Calculated properties

monoclinic AgTi2Se4 (P2/m, #10) | r2SCAN | average volume of silver atoms by Bader partitioning 18.9 Å^3 | average volume of titanium atoms by Bader partitioning 10.0 Å^3 | average volume of selenium atoms by Bader partitioning 28.6 Å^3
CaHfO3 (R-3c) | r2SCAN + spin-orbit coupling | r2SCAN+SOC band gap 4.77 eV
Mg4PdGa3 (P4/mmm) | r2SCAN | absorptive part of the interband relative permittivity at 0.5 eV 145 | absorptive part of the interband relative permittivity at 0.75 eV 64 | absorptive part of the interband relative permittivity at 1 eV 42 | absorptive part of the interband relative permittivity at 1.25 eV 25 | absorptive part of the interband relative permittivity at 1.5 eV 17 | absorptive part of the interband relative permittivity at 2 eV 10
rhombohedral Sr5Ga9 (R-3m, #166) | r2SCAN | unscreened Drude plasma frequency ħω_p 3.42 eV | unscreened plasma energy (minimum over polarisation directions) 1.44 eV | lowest-energy plasmon 12.23 eV | LSPR quality factor −ε′/ε″ (λ = 633 nm) 0.10 | solar absorptance at zero transmittance 39 % | T_lum (film thickness 10 nm) 21 %
monoclinic HfZr2NiPd3As4 (Pm, #6) | r2SCAN | 4d orbital population per Pd atom (occupied states) 9.2 | occupied Pd 4d band center relative to the Fermi level -3.76 eV | 4s orbital population per As atom (occupied states) 1.5 | occupied As 4s band center relative to the Fermi level -12.10 eV | 4p orbital population per As atom (occupied states) 3.7 | occupied As 4p band center relative to the Fermi level -4.19 eV
monoclinic C4H14Cl2N2O6Zn (C2/c, #15) | r2SCAN+rVV10 | electron effective mass mn* (density of states) 4.7 m_0 | conduction-band effective DOS at room temperature 2.5e+20 cm⁻³ | spacing of the two lowest CBs 0.06 eV | hole effective mass 10 m_0 | valence-band density-of-states effective mass 12 m_0 | Nv at room temperature 1e+21 cm⁻³
NaVF3 (Pnma) | r2SCAN+U shifted to the HSE06 gap | absorption threshold for vertical transitions at α = 1 μm⁻¹ 4.94 eV | calculated onset energy in excess of the band gap Eg 1.35 eV | absorption threshold for vertical transitions at α = 10 μm⁻¹ 5.95 eV | absorption coefficient at 589 nm from direct transitions 0.00 per μm | ideal solar cell efficiency for a 0.5 μm thick absorber with direct absorption only 0.0 %
K5NpO4(O2)2 (I-4) | r2SCAN shifted to the HSE06 gap + spin-orbit coupling | static refractive index n(0) 1.87 | optical dielectric constant 3.48 | n(589 nm) 2.01 | optical anisotropy Δn in the long-wavelength limit 0.082 | Δn(589 nm) 0.319 | absorption threshold for vertical transitions at α = 1 μm⁻¹ 2.54 eV
Sc3Zr2N4 (R-3m) | r2SCAN | absorptive part of the interband relative permittivity at 0.5 eV 67 | absorptive part of the interband relative permittivity at 0.75 eV 27 | absorptive part of the interband relative permittivity at 1 eV 14 | absorptive part of the interband relative permittivity at 1.25 eV 21 | absorptive part of the interband relative permittivity at 1.5 eV 21 | absorptive part of the interband relative permittivity at 2 eV 12
FeCoP6 (C2/m) | r2SCAN (remark: metallic, and in good metals electrons carry most of the heat) | Pugh ratio (K/G) 1.26 | longitudinal wave velocity 8.33 km s⁻¹ | transverse speed of sound 5.18 km s⁻¹ | average elastic wave velocity vm 5.71 km s⁻¹ | TD 697 K | minimum lattice thermal conductivity 1.8 W/m-K
rhombohedral Sc6Mg3O (R-3m, #166) | r2SCAN | mass per unit volume 2.79 g/cm^3
orthorhombic AlBS3 (Cmc2_1, #36) | r2SCAN+rVV10 | valence-band density-of-states effective mass 3.5 m_0 | Nv at room temperature 1.6e+20 cm⁻³ | VB1–VB2 splitting 0.15 eV